Q: What does the Boltzmann equation for a metal (r²SCAN, scaled by Ziman's formula, with PBEsol's spin-orbit correction) give for Hf3B4N (R-3m) (spin-orbit: if heavy)?
A: The ρph(77 K) from Ziman's formula (r2SCAN, with any SOC correction) is 1.13 μΩ·cm.

Task: estimate the the Boltzmann equation for a metal (r²SCAN, scaled by Ziman's formula, with PBEsol's spin-orbit correction) result for Bi4Sc5Te (I4/m).
Answer: ρph(77 K) from Ziman's formula (r2SCAN, with any SOC correction) 4.18 μΩ·cm

Q: What does the Boltzmann equation for a metal (r²SCAN, scaled by Ziman's formula, with PBEsol's spin-orbit correction) give for Pt3Te4 (P-3m1) (spin-orbit: if heavy)?
A: The ρph(77 K) from Ziman's formula (r2SCAN, with any SOC correction) is 6.81 μΩ·cm.

Q: What does the Boltzmann equation for a metal (r²SCAN, scaled by Ziman's formula, with PBEsol's spin-orbit correction) give for Ta2VRe2 (I4mm)?
A: The ρph(77 K) from Ziman's formula (r2SCAN, with any SOC correction) is 0.60 μΩ·cm.

Task: estimate the the Boltzmann equation for a metal (r²SCAN, scaled by Ziman's formula, with PBEsol's spin-orbit correction) result for Sc2SbTe (P4/mmm) (spin-orbit: if heavy).
Answer: ρph(77 K) from Ziman's formula (r2SCAN, with any SOC correction) 4.12 μΩ·cm

Task: estimate the the Boltzmann equation for a metal (r²SCAN, scaled by Ziman's formula, with PBEsol's spin-orbit correction) result for Si4TiW (F222) (spin-orbit: if heavy).
Answer: ρph(77 K) from Ziman's formula (r2SCAN, with any SOC correction) 2.61 μΩ·cm

Task: estimate the the Boltzmann equation for a metal (r²SCAN, scaled by Ziman's formula, with PBEsol's spin-orbit correction) result for In4Se3Te2 (P-3m1) (spin-orbit: if heavy).
Answer: ρph(77 K) from Ziman's formula (r2SCAN, with any SOC correction) 14.42 μΩ·cm

Q: What does the Boltzmann equation for a metal (r²SCAN, scaled by Ziman's formula, with PBEsol's spin-orbit correction) give for WP (I41md) (spin-orbit: if heavy)?
A: The ρph(77 K) from Ziman's formula (r2SCAN, with any SOC correction) is 3.89 μΩ·cm.

Q: What does the Boltzmann equation for a metal (r²SCAN, scaled by Ziman's formula, with PBEsol's spin-orbit correction) give for ThB4 (P4/mbm) (spin-orbit: if heavy)?
A: The ρph(77 K) from Ziman's formula (r2SCAN, with any SOC correction) is 0.78 μΩ·cm.